DFT results

alpha-aluminum oxide, W in an interstitial position, net spin 0 μB at charge +6 and 1 μB at charge +5, in a metastable form at charge +5; r²SCAN (remark: the same atoms are lower as another defect; one charge is never the lowest (negative U); an unsure charge correction; one charge would lose its carrier to a band; such values missed their lab check); relaxation energy (charge +6, from the geometry of charge +5) 1.06 eV; Huang Rhys factor (charge +6, from the geometry of charge +5) 13; effective phonon energy (charge +6, along the +6/+5 configuration coordinate) 70 meV; relaxation energy (charge +5, from the geometry of charge +6) 1.12 eV; Huang Rhys factor (charge +5, from the geometry of charge +6) 14; effective phonon energy (charge +5, along the +6/+5 configuration coordinate) 71 meV
low quartz (silicon dioxide), complex of a substitutional P impurity at the Si site and H in an interstitial position, net spin 1 μB at charge +1 and 0 μB at charge 0, in a metastable form at charge +1; r²SCAN (remark: one charge is never the lowest (negative U); from an extrapolated curve; such values missed their lab check); relaxation energy (charge +1, from the geometry of charge 0) 2.36 eV
4H-silicon carbide, complex of a substitutional Mg impurity at the Si site and a substitutional Mg impurity at the Si site, on the hexagonal site of Si and the quasi-cubic site of Si, net spin 3 μB at charge -1 and 2 μB at charge -2, in a metastable form at charge -2; DD-r2SCAN (remark: the spin is unsure; the pair isn't bound at some charges; such values missed their lab check); relaxation energy (charge -1, from the geometry of charge -2) 0.36 eV; Huang Rhys factor (charge -1, from the geometry of charge -2) 5.1; effective phonon energy (charge -1, along the -1/-2 configuration coordinate) 62 meV; relaxation energy (charge -2, from the geometry of charge -1) 0.44 eV; Huang Rhys factor (charge -2, from the geometry of charge -1) 5.9; effective phonon energy (charge -2, along the -1/-2 configuration coordinate) 68 meV